Computed values

## CaPdIn$_2$ intermetallic (Cmcm), dilute S solute
DFT (r2SCAN) results
remark: it replaces In; with a chemical potential of -0.55 eV for the replaced atom
solution energy relative to the elemental solute: -1.03 eV

## famatinite-type Cu$_3$AsSe$_4$, dilute Mo solute
DFT (r2SCAN) results
remark: it replaces As; with a chemical potential of -0.28 eV for the replaced atom
solution energy relative to the elemental solute: -0.84 eV

## Cr2GaC (P63/mmc), dilute Y solute
DFT (r2SCAN) results
remark: it replaces Cr; with a chemical potential of -0.17 eV for the replaced atom
solution energy relative to the elemental solute: -0.31 eV

## yttrium palladium silicide (Y$_3$Pd$_2$Si$_3$) (Cmcm), dilute Ga solute
DFT (r2SCAN) results
remark: it replaces Si; with a chemical potential of -1.31 eV for the replaced atom
solution energy relative to the elemental solute: -1.04 eV

## Sc3Fe2Si3 (Cmcm), dilute Zn solute
DFT (r2SCAN) results
remark: it replaces Fe; with a chemical potential of -0.03 eV for the replaced atom
solution energy relative to the elemental solute: 0.31 eV

## ZrRh intermetallic (Pnma), dilute Al solute
DFT (r2SCAN) results
remark: it replaces Zr; with a chemical potential of -0.84 eV for the replaced atom
solution energy relative to the elemental solute: -0.42 eV

## Ta5B6 (Cmmm), dilute P solute
DFT (r2SCAN) results
remark: it replaces B; with a chemical potential of -0.49 eV for the replaced atom
solution energy relative to the elemental solute: 1.28 eV

## yttrium disilicide (P6/mmm), dilute Se solute
DFT (r2SCAN) results
remark: it replaces Si; with a chemical potential of 0.0 eV for the replaced atom
solution energy relative to the elemental solute: 0.02 eV

## ErCd$_3$ intermetallic (Cmcm), dilute Ni solute
DFT (r2SCAN) results
remark: it replaces Cd; with a chemical potential of -0.17 eV for the replaced atom
solution energy relative to the elemental solute: 0.48 eV

## calcium rhodium boride (Ca$_3$Rh$_8$B$_6$) (Fmmm), dilute Se solute
DFT (r2SCAN) results
remark: it replaces B; with a chemical potential of -1.11 eV for the replaced atom
solution energy relative to the elemental solute: -0.17 eV

## CaBe2Ge2-type SrPd$_2$Sb$_2$, dilute Te solute
DFT (r2SCAN) results
remark: it replaces Sb; with a chemical potential of -0.63 eV for the replaced atom
solution energy relative to the elemental solute: -0.93 eV

## ruthenium silicide (Ru$_2$Si) (Pnma), dilute Co solute
DFT (r2SCAN) results
remark: it replaces Ru; with a chemical potential of 0.0 eV for the replaced atom
solution energy relative to the elemental solute: 0.36 eV

## epsilon-Cu3Sn (Pmmn), dilute In solute
DFT (r2SCAN) results
remark: it replaces Sn; with a chemical potential of 0.0 eV for the replaced atom
solution energy relative to the elemental solute: -0.18 eV

## calcium gallium nitride (CaGaN) (P4/nmm), dilute O-on-N substitution ($\mathrm{O_{N}}$)
DFT (r2SCAN) results
remark: with a chemical potential of -1.25 eV for the replaced atom
solution energy relative to the elemental solute: -4.92 eV

## Ti5Al2C3 (R-3m), dilute Si solute
DFT (r2SCAN) results
remark: it replaces Al; with a chemical potential of -0.78 eV for the replaced atom
solution energy relative to the elemental solute: -1.02 eV

## epsilon-Ag3Sn (Pmmn), dilute Al solute
DFT (r2SCAN) results
remark: it replaces Sn; with a chemical potential of 0.0 eV for the replaced atom
solution energy relative to the elemental solute: -0.07 eV

## δ-Sb$_2$Te, dilute As solute
r2SCAN+rVV10 results
remark: it replaces Te; with a chemical potential of -0.22 eV for the replaced atom
solution energy relative to the elemental solute: -0.08 eV

## fcc gold, dilute Ba solute
DFT (r2SCAN) results
remark: it replaces Au
solution energy relative to the elemental solute: -0.22 eV
dissolution enthalpy under solute-saturated conditions: 2.79 eV
volume change: 22.4 Å³ per solute atom
strongest solute–vacancy binding energy among neighboring sites: 0.99 eV

## hexagonal ditantalum nitride (P$\bar{3}$1m), dilute W solute
DFT (r2SCAN) results
remark: it replaces Ta; with a chemical potential of -0.39 eV for the replaced atom
solution energy relative to the elemental solute: 1.04 eV

## TiW$_3$ intermetallic (Fm$\bar{3}$m), dilute Te solute
DFT (r2SCAN) results
remark: it replaces W; with a chemical potential of -0.11 eV for the replaced atom
solution energy relative to the elemental solute: 0.75 eV

## FeAl$_6$ intermetallic (Cmcm), dilute Sb solute
DFT (r2SCAN) results
remark: it replaces Al; with a chemical potential of 0.0 eV for the replaced atom
solution energy relative to the elemental solute: 1.69 eV

## β1-Cu3Al (Fm-3m), dilute Ca solute
DFT (r2SCAN) results
remark: it replaces Al; with a chemical potential of -0.61 eV for the replaced atom
solution energy relative to the elemental solute: 1.44 eV

## fct iron platinum, dilute Mo solute
DFT (r2SCAN) results
remark: it replaces Fe; with a chemical potential of -0.43 eV for the replaced atom
solution energy relative to the elemental solute: -0.18 eV

## Nb2B3 (Cmcm), dilute Zn solute
DFT (r2SCAN) results
remark: it replaces Nb; with a chemical potential of -1.39 eV for the replaced atom
solution energy relative to the elemental solute: 1.56 eV

## scandium zirconium nitride (ScZrN$_2$) (P4/mmm), dilute Cu solute
DFT (r2SCAN) results
remark: it replaces Sc; with a chemical potential of -3.49 eV for the replaced atom
solution energy relative to the elemental solute: 1.35 eV

## Y$_5$Ru$_2$ intermetallic (C2/c), dilute Cu solute
DFT (r2SCAN) results
remark: it replaces Ru; with a chemical potential of -0.91 eV for the replaced atom
solution energy relative to the elemental solute: -0.18 eV

## distrontium iridium tetroxide (I4$_1$/acd), dilute Al solute
DFT (r2SCAN) results
remark: it replaces Ir; with a chemical potential of -0.06 eV for the replaced atom
solution energy relative to the elemental solute: -6.42 eV

## L12 FePt$_3$, dilute Y solute
DFT (r2SCAN) results
remark: it replaces Fe; with a chemical potential of -0.96 eV for the replaced atom
solution energy relative to the elemental solute: -3.30 eV

## ditungsten nitride (P6$_3$/mmc), dilute Ag solute
DFT (r2SCAN) results
remark: it replaces W; with a chemical potential of 0.0 eV for the replaced atom
solution energy relative to the elemental solute: 2.00 eV

## TiNbN2 (P4/mmm), dilute Mo solute
DFT (r2SCAN) results
remark: it replaces Nb; with a chemical potential of -1.65 eV for the replaced atom
solution energy relative to the elemental solute: -0.04 eV

## alpha-molybdenum disilicide, dilute Al solute
DFT (r2SCAN) results
remark: it replaces Si; with a chemical potential of -0.55 eV for the replaced atom
solution energy relative to the elemental solute: -0.52 eV

## C49-titanium disilicide, dilute B-on-Si substitution ($\mathrm{B_{Si}}$)
DFT (r2SCAN) results
remark: with a chemical potential of -0.05 eV for the replaced atom
solution energy relative to the elemental solute: 0.28 eV